Formula; Space group; Case; Theory; Result
delta′-NbN; P63/mmc; +3% uniaxial strain along [11-20]; r²SCAN; "average DOS within approximately ±0.2 eV of the Fermi level 0.185 states/eV per atom; Fermi-surface average of vF 4.697 10⁵ m/s; E_strained − E_unstrained 14.39 meV per atom; uniaxial stress (tension positive) 14.43 GPa"
GaAlCoSc; Cmc2_1, #36; -; GGA-PBEsol; average DOS within approximately ±0.2 eV of the Fermi level 0.701 states/eV per atom
InB4N2Sb3; R3m, #160; -; r²SCAN+rVV10; average DOS within approximately ±0.2 eV of the Fermi level 0.161 states/eV per atom
Cd4HgS5; R-3m; -; vdW-DF; average DOS within approximately ±0.2 eV of the Fermi level 0.209 states/eV per atom